r2SCAN+rVV10 gives YCuTe2 (space group P3m1) (remark: without LO-TO splitting) a maximum zone-center phonon frequency (no LO-TO splitting) of 187 1/cm.
r2SCAN meta-GGA predicts that TlSe-type TlInTe$_2$ (remark: without LO-TO splitting) has a maximum zone-center phonon frequency (no LO-TO splitting) of 186 1/cm.
r2SCAN+rVV10 gives monoclinic WO$_2$Br$_2$ (space group Cc) (remark: without LO-TO splitting) a maximum zone-center phonon frequency (no LO-TO splitting) of 962 1/cm.
r2SCAN+rVV10 gives triclinic Sm$_3$(BO$_3$)S$_3$ (space group P$\bar{1}$) (remark: without LO-TO splitting) a maximum zone-center phonon frequency (no LO-TO splitting) of 1304 1/cm.